Within DFT-PBEsol, a neutral Pt vacancy in La2Ir2Pt2P3 (I-4m2) (36-atom cell, from the pure elements) (remark: doubtful: it relaxed to a cell whose proportions differ from the given one's by over 8%) is found to have a formation energy of 1.73 eV. A neutral H_i center in tetragonal As2NiSrV (#119) (supercell size: 25 atoms, reference: pure elements) was studied in DFT-r2SCAN, where its formation energy equals 0.43 eV. Within DFT-r2SCAN, a neutral Al_Ga center (site 1 of 3) in monoclinic Al2Ga3N4P (#8) (supercell size: 30 atoms, reference: pure elements) is found to have a formation energy of -1.50 eV. Within BLYP+D3, a neutral V_O center (site 5 of 5) in triclinic K2N2O5 (#1) (supercell size: 54 atoms, reference: pure elements) (remark: doubtful: it includes the strain energy of another functional's geometry) is found to have a formation energy of 2.57 eV. A neutral Mg vacancy in MgZn4 (C2/m) (30-atom cell, Zn-rich) was studied in DFT-r2SCAN (remark: doubtful), where its formation energy equals 0.67 eV. A neutral Pd_Cm center in cubic CmPd3 (#221) (cell size: 32 atoms, μ_Cm at the Cm-rich limit) was studied in DFT-PBEsol, where its formation energy equals 5.03 eV. A neutral Al_i center in monoclinic AlGaPt2Sr2 (#15) (supercell size: 24 atoms, reference: pure elements) was studied in DFT-HSE06 (remark: doubtful: it includes the strain energy of another functional's geometry), where its formation energy equals 1.84 eV. Within DFT-PBEsol, a neutral v_O center (site 3 of 3) in monoclinic barium metavanadate (BaV2O6) (#12) (supercell size: 27 atoms, reference: pure elements) is found to have a formation energy of 4.70 eV. A neutral P_Ga center (site 1 of 3) in orthorhombic Al2Ga3P4Sb (#44) (supercell size: 50 atoms, reference: pure elements) was studied in DFT-r2SCAN, where its formation energy equals 3.02 eV. A neutral V_Cd center (site 2 of 4) in monoclinic Cd4SeTe4Zn (#8) (supercell size: 30 atoms, reference: pure elements) was studied in DFT-HSE06 (remark: doubtful: it includes the strain energy of another functional's geometry), where its formation energy equals 3.53 eV. A neutral Rh_Zn center in cubic RhSnZn (#216) (supercell size: 24 atoms, reference: pure elements) was studied in DFT-PBEsol, where its formation energy equals 0.65 eV. A neutral V_S center (site 2 of 4) in orthorhombic Ga3In3S8 (#44) (supercell size: 28 atoms, reference: pure elements) was studied in DFT-PBEsol, where its formation energy equals 1.43 eV. A neutral V_Te center (site 10 of 10) in monoclinic Ta4Te10W (#8) (supercell size: 45 atoms, reference: pure elements) was studied in rev-vdW-DF2 (remark: doubtful: it includes the strain energy of another functional's geometry), where its formation energy equals 2.42 eV. A neutral V_O center (site 5 of 10) in monoclinic HfO5W (#6) (supercell size: 28 atoms, reference: pure elements) was studied in BEEF-vdW (remark: doubtful: it includes the strain energy of another functional's geometry), where its formation energy equals 3.79 eV. Within DFT-r2SCAN, a neutral V_Al center in tetragonal Al2HfSc9 (#123) (supercell size: 24 atoms, reference: pure elements) is found to have a formation energy of 3.54 eV. A neutral In-on-Zr antisite in Zr4Au3In (P4/mmm) (32-atom cell, from the pure elements) was studied in DFT-r2SCAN, where its formation energy equals 0.30 eV. A neutral Cu_Al center in tetragonal AlCu2Y3 (#123) (supercell size: 24 atoms, reference: pure elements) was studied in SevenNet-0 (machine-learned potential), where its formation energy equals 0.57 eV. Within DFT-r2SCAN, a neutral N interstitial in Sr5Cu2O8 (I4/mmm) (45-atom cell, from the pure elements) is found to have a formation energy of 2.92 eV. Within DFT (LDA), a neutral Ga_i center in triclinic GaIn7S2Se6 (#1) (supercell size: 32 atoms, reference: pure elements) (remark: doubtful: it includes the strain energy of another functional's geometry) is found to have a formation energy of 1.09 eV. Within DFT-HSE06, a neutral P vacancy in Sr4SbP2 (I-42d) (28-atom cell, from the pure elements) (remark: doubtful: it includes the strain energy of another functional's geometry) is found to have a formation energy of -0.59 eV. Within PET-OMat-S (machine-learned potential), a neutral Ca vacancy (next to 9 Ca and 3 La) in Ca4La (R-3m) (35-atom cell, Ca-rich) is found to have a formation energy of 1.09 eV. Within DFT-PBEsol, a neutral C interstitial in Y5PdAl4 (P4/mmm) (40-atom cell, from the pure elements) is found to have a formation energy of -0.33 eV. A neutral Li_i center in tetragonal C5GeSi6 (#115) (supercell size: 48 atoms, reference: pure elements) was studied in TM (remark: doubtful: it includes the strain energy of another functional's geometry), where its formation energy equals -0.27 eV. A neutral V_O center (site 1 of 2) in monoclinic NO3Zr8 (#12) (supercell size: 36 atoms, reference: pure elements) was studied in DFT-HSE06 (remark: doubtful: it includes the strain energy of another functional's geometry), where its formation energy equals 5.36 eV.